Calculations on rutile TiO$_{2}$ (+2% uniaxial strain parallel to [100]) with GW (G₀W₀@PBE) yield a computed band gap of 3.2 eV. Experiment gives unstrained TiO2 (rutile, P42/mnm) a band gap of 2.9 eV (indirect). Calculations on K$_{5}$AgS$_{3}$ (#189) (-1.5% (0001) biaxial strain) with PBEsol yield a computed band gap of 1.2 eV. With PBE, we obtain for Sr$_{2}$TiRuO$_{6}$ (#87) a density of states within about 0.2 eV of the Fermi level of 0.594 states/eV per atom. With r²SCAN, we obtain for KBaI$_{3}$ (#148) a density of 3.500 g/cm³, a mean distance to the nearest neighbour of 3.456 Å, a lattice constant a of 8.873 Å, a lattice constant c of 23.26 Å and a shortest distance from Ba to another atom of 3.440 Å. Calculations on Ge$_{6}$SiC$_{5}$ (#8) (under 12 GPa) with PBEsol yield a computed band gap of 0.0 eV. Calculations on Sr$_{2}$NbRuO$_{6}$ (#124) with LDA yield a formation energy of -2.9 eV/atom. Calculations on Mg$_{3}$HgZn$_{2}$O$_{6}$ (#8) with MACE-MPA-0 (machine-learned potential) yield a shear modulus (Hill average) of 33.39 GPa, a Young's modulus (Hill average) of 90.55 GPa, a Poisson's ratio (Hill average) of 0.356, a longitudinal speed of sound in a polycrystal of 5.320 km/s, a transverse speed of sound in a polycrystal of 2.516 km/s and an elastic Debye temperature of 357.3 K. Calculations on InB3N2As2 (P3m1) (on the lattice of GaB3N2As2) with rev-vdW-DF2 yield a computed band gap of 0.0 eV.